| crystal | symmetry | case | theory | remark | result |
|---|---|---|---|---|---|
| zinc-blende AlAs | F-43m | nearest-neighbor O_As–V_Al pair, charge -2, C3v symmetry, local vibrational mode: the 2nd highest of 4 | PBEsol at r2SCAN's lattice | may lie within the host's longitudinal optical band | harmonic frequency calculated in the 64-atom host supercell with one k-point 401 cm-1 |
| a-InGaZnO4 obtained at a quenching rate of 3 K ps⁻¹ | - | Ga atom (bonded to 5 O; 3.66 Å from the defect) at an O vacancy holding one H (charge -1; as H on metal; the missing O was bonded to 2 Ga and 2 Zn; nearest metals Ga at 1.6 Å, Zn at 1.7 Å, Zn at 2.0 Å, Ga at 2.5 Å and Zn at 3.4 Å) | r2SCAN | such values missed their lab check; a learned potential made the glass; it may ionize in a larger cell; metals trap two of the electrons, and in HSE06 such forms are almost never as stable as charge +1 | NQCC C_Q for Ga-71 5.9 MHz; quadrupolar asymmetry parameter ηQ 0.66 |
| reaction Zr(CH3O)* + H* → Zr* + CH3OH* on Si-terminated ZrSi2(021) (axes c < a < b) | - | - | r2SCAN+rVV10//rev-vdW-DF2 | this method puts whole depositions too far uphill | energy change of the surface reaction, each species adsorbed on its own 2.03 eV |
| the gas-phase protolysis Ti(CH3)(NH2)Cp2 + NH3 → Ti(NH2)2Cp2 + CH4 | - | - | PW6B95-D3(BJ)//ωB97X-D3(BJ) | the same calculation in ωB97M-V missed its lab check on activation energies | ΔH‡(298 K) relative to separated reactants on the singlet surface 139.4 kJ mol⁻¹ |
| the reaction CF3C(O)O* → CF2C(O)O* + F* on Ir(111) precovered with 5.8 O per nm² | - | 1.03 nm² cell | RPBE//rev-vdW-DF2 | not checked against measurements | energy change of the surface reaction, each species adsorbed on its own 1.23 eV |
| fluorinated (-111) surface of monoclinic HfO2 with 18.3 F atoms per nm² | - | ligand transfer F* + Al(CH3)3 → CH3* + AlF(CH3)2, which hands CH3 to a top Hf atom (originally bonded to 5 F and 3 O), 1.31 nm² slab cell | r2SCAN+rVV10 | this method missed its lab check on barriers; a higher saddle may lie on the way; a more strongly bound state lies off this path; the starting site has a lower form; the surface is metastable, as it has a lower form | overall energy barrier, desorption included (largest energy rise from any state to any later state) 1.50 eV |
| bare Cu(111) surface | - | N atom (bonded to 2 C and Si, and to Cu of the surface) of intact adsorbed trimethyl(pyrrolidino)silane, areal coverage of 0.67 per square nanometer | RPBE ΔSCF on r2SCAN+rVV10 geometries | its lab check passed, but had no case like this | binding energy of the N 1s photoemission line (zero at the Fermi level, calibrated using one measured line) 398.61 eV |
| Si2H6 on the bare GaN(10-10) surface | - | coverage 1.01 per nm², reacted: split into Si2H4 (on N) and 2 × H (on Ga), 2 Si-H bonds opened | r2SCAN+rVV10 | not checked against measurements; other products may be lower | reactive chemisorption energy, gas-phase reference (negative = exothermic) -4.46 eV |
| α-Al2O3(0001) slab with a fluorinated surface holding 10.2 F per nm² | - | reaction Al* + 3 F* + CH3OH(g) → Al vacancy + AlF2(OCH3)(g) + HF(g) at a top Al atom (originally bonded to 3 F and 3 O), with surface reconstruction, 1.37 nm² surface cell | r2SCAN+rVV10 | this method missed its lab check on which materials etch; the surface has many rebuilt forms, and lower ones may exist | overall reaction energy per atom removed 5.28 eV |
| reaction Rh(EtCp)(chd)* → Rh(EtCp)* + chd* on Rh(100) | - | chd: 1,3-cyclohexadiene | r2SCAN+rVV10//rev-vdW-DF2 | this method puts whole depositions too far uphill | energy change of the surface reaction, each species adsorbed on its own -2.88 eV |
| zinc-blende BP | - | Mn_B, optimal growth conditions for doping, Mn at -0.71 eV and B at -0.46 eV on a chemical-potential scale where the pure elements are 0 | r2SCAN with HSE06 band edges | the defect may not keep this charge in a larger cell; not checked against measurements | defect formation energy of the +2 charge state for EF at the valence band edge 2.97 eV; defect formation energy of the -2 charge state for EF at the valence band edge 7.82 eV |
| one C atom on a free-standing trigonal prismatic (1H) WSe2 monolayer with one top-plane Se atom removed | - | arriving from the lower side, at its landing site | r2SCAN+rVV10 | bonds of the sheet break open | net spin magnetic moment μs 0.00 Bohr magnetons |
| Nb | Im-3m | in tension along [111], other stresses relaxed | PBEsol | the same calculation in r2SCAN missed its lab check; in r2SCAN an instability sets in before the peak | ideal strength in tension (first peak of the true stress vs. strain curve) 29.0 GPa |
| monoclinic ZrO2 | P2_1/c | C_i, total magnetic moment 1 μB for q = +1 and 0 μB for q = 0 | DD-r2SCAN + one-dimensional multiphonon theory with HSE06 coupling | one charge is never the lowest (negative U); near or past the s-wave limit, so it only shows fast capture; such values missed their lab check badly, and real capture can be far faster | electron capture cross-section σn at 300 K via direct multiphonon emission, defect charge q = +1 before capture 5.6e-15 cm² |
| Pd on W's site in amorphous WSi2 | - | mean over sites | r2SCAN | not checked against measurements; a learned potential made the glass; sites were chosen for an easy hop of the host's atom | E_bind to an adjacent W vacancy (> 0 for attraction) 0.42 eV; barrier to jump into a neighbouring W vacancy 1.14 eV; ΔEa vs W self-diffusion, vacancy hop (barrier difference − binding) -1.64 eV |
| amorphous In-Ga-O with In:Ga = 1:1 | - | O atom (bonded to 1 In and 2 Ga; 3.71 Å from the defect) at an O vacancy holding one H (charge +1; as H on metal; the missing O was bonded to 1 In and 2 Ga; nearest metals Ga at 1.9 Å, In at 2.2 Å, Ga at 2.4 Å, Ga at 2.9 Å and Ga at 3.5 Å) | LAK on r2SCAN geometries | such values missed their lab check; a learned potential made the glass | C_Q(¹⁷O) 4.07 MHz |